crystal & space group & system & theory & remark & result & experiment \\
\hline
WRuO4 & No. 65 & - & DFT (PBE) & - & volume per atom 11 Å3/atom & - \\
Cs2SnBr3Cl3 & No. 42 & - & rev-vdW-DF2 & doubtful: it includes the strain energy of another functional's geometry & mixing energy relative to Cs2SnCl6 and Cs2SnBr6 in the Fm-3m structure 4.933 meV atom⁻¹ & - \\
GeSc2SeTe3 & No. 44 & - & MACE-MPA-0 (machine-learned potential) & - & volume per atom 29 Å3/atom & - \\
HfZr2TiO8 & No. 3 & - & HSE03 & - & calculated widest band gap in the vicinity of the Fermi level 4.318 eV; calculated occupied-unoccupied gap 4.318 eV & - \\
Ta3NbCr2N6 & No. 143 & - & DFT (PBEsol) & - & volume per atom 11 Å3/atom & - \\
HfMoS4 & No. 8 & - & DFT-LDA & doubtful & near-Fermi-level density of states (DOS, window half-width ≈ 0.4 eV) 0.173 states/eV per atom & - \\
Cs2SnBrI5 & No. 107 & neutral vacancy on the cesium sublattice, 36-atom cell & r2SCAN meta-GGA & - & mean radial shift ⟨Δr⟩ of the defect's first neighbours (negative if inward) 0.056 Å; maximum host-atom displacement Δr_max 0.221 Å & - \\
TiSnSe4 & No. 12 & ultrathin sheet, 2 layers & PBE+D3(BJ) & - & energy of cleavage 0.4 J m-2 & - \\
SnGeSb4Se8 & Cm & sheet, 2 layers & PBE+D3(BJ) & - & mean nearest-neighbour (NN) spacing 2.775 Å; vertical height h between the lowest and highest atoms 23.55 Å; mean interlayer distance 13.04 Å & - \\
ZrFe6Si3Ge3 & No. 156 & - & DFT (PBEsol) & not the ground state & net spin moment 0.6 μB per atom & - \\
Ga5AlSb6 & P3m1 & - & r2SCAN meta-GGA & - & calculated widest band gap in the vicinity of the Fermi level 0.500 eV; calculated occupied-unoccupied gap 0.500 eV & - \\
VSiC2 & No. 156 & - & DFT (PBEsol) & - & lowest zone-center optical phonon frequency (negative if imaginary) 106.3 cm⁻¹ & - \\
SnCuO2 & P4mm & - & PBE+rVV10L & doubtful & near-Fermi-level density of states (DOS, window half-width ≈ 0.4 eV) 0.413 states/eV per atom & - \\
wurtzite AlN & P63mc & (10-10) surface, 8.1 Å film & RPBE & - & electron affinity (EA) 2.9 eV & AlN (wurtzite, P63mc): electron affinity 1.9 eV (298 K) \\
Cd3ZnTeSSe2 & No. 8 & - & GLLB-SC & - & harmonic average of the effective mass of holes over crystal directions 0.277 m_0 & - \\
Ga4SeS3 & No. 8 & ultrathin sheet, 2 layers & PBE0@PBE & doubtful & ionization potential 6.7 eV & - \\
InScSe3 (11-20) & No. 194 & 6.5 Å film & DFT (PBEsol) & - & calculated E_gap 0.8 eV & - \\
Pt2GeSi & No. 11 & - & MACE-MPA-0 (machine-learned potential) & - & G_VRH 56.26 GPa; polycrystalline Young's modulus (Hill) 152.1 GPa & - \\
TaNbC2 (010) & No. 166 & 6.3 Å film & PET-OMat-S (machine-learned potential) & - & surface energy per unit area 2.9 J m-2 & - \\
GeSb2Te4 & - & ultrathin sheet & DFT (PBEsol) & doubtful & electron affinity (EA) 4.2 eV & - \\
In2GaAlP4 & No. 111 & neutral interstitial oxygen, 32-atom cell, from the pure elements & DFT (PBE) & - & formation energy -2.1 eV & - \\
TaSiC2 & No. 186 & phosphorus on the carbon site (next to 3 Si and 1 Ta), 1 in 16 & DFT (PBE) & - & near-Fermi-level density of states (DOS, window half-width ≈ 0.4 eV) 0.349 states/eV per atom & - \\
ScAlO3 & No. 161 & - & DFT (PBEsol) & - & bulk modulus K 191 GPa & ScAlO3 (GdFeO3-type perovskite, Pnma): bulk modulus 218 GPa (isothermal, from high-pressure compression) \\
HfNbCN & No. 187 & - & DFT (PBEsol) & - & unit cell dimension a 3.715 Å; c 4.428 Å; mass density 9.331 g/cm³; mean nearest-neighbour (NN) spacing 2.145 Å; min. internuclear distance 2.145 Å & - \\